First-principles data

With r²SCAN, we obtain for LaMg3Cu8 (space group R3m) an interband ε2 (3 eV) of 11 and an interband ε2 (5 eV) of 5.4.